DFT results

HSE06-D3(BJ)//r2SCAN+rVV10 predicts that the reaction Ga(CH3)3(g) + H* → Ga(CH3)2* + CH4(g) (exchange with a surface group; the two bonds swap partners) at a surface Sn atom next to Ge on Ge(001)-(2×1)-H surface (2.56 nm² cell) (remark: not checked against measurements) has a pre-reaction adsorption energy, negative when bound of -0.65 eV, a reaction energy ΔE, separated reactants → separated products of -1.40 eV, a reaction energy ΔE, separated reactants → adsorbed products (before desorption) of -1.55 eV and an E_des (product) of 0.15 eV. rev-vdW-DF2//r2SCAN+rVV10 predicts that the reaction O-H* + GaMe3 → O-GaMe2* + CH4 (first ligand exchange) on monoclinic HfO2(-111) surface, hydroxylated to 2.3 terminal OH nm⁻² and 2.3 bridging OH nm⁻², with 2.3 H2O nm⁻² (1.31 nm² cell) (remark: not checked against measurements; other bonds change too) has a pre-reaction adsorption energy, negative when bound of -0.78 eV. HSE06-D3(BJ)//r2SCAN+rVV10 with a ωB97M-V cluster correction predicts that the reaction N-H* + BCl3 → N-BCl2* + HCl (first ligand exchange) on (101) surface of α-cristobalite SiO2 at a coverage of 4.9 NH2 nm⁻² (1.63 nm² cell) (remark: not checked against measurements; the surface is metastable, as it has a lower form) has a reactant E_ad (negative for exothermic adsorption) of -1.67 eV, an overall reaction energy ΔE (isolated reactants → isolated products) of -0.69 eV, a ΔE (separated reactants → adsorbed products, before desorption) of -1.11 eV and an energy cost of releasing the product molecule from the surface into the gas phase of 0.42 eV. HSE06-D3(BJ)//r2SCAN+rVV10 gives the etch step SOCl2(g) → Cl (on 1 Ga) + SOCl (on 1 P) (SOCl2 breaking its S-Cl bond) on GaP(110) at zero adsorbate coverage (1.25 nm² cell) (remark: not checked against measurements) a binding energy of the reactant on the surface before reaction (negative if bound) of -0.85 eV and a reaction energy from the separated reactants to the product of -1.93 eV.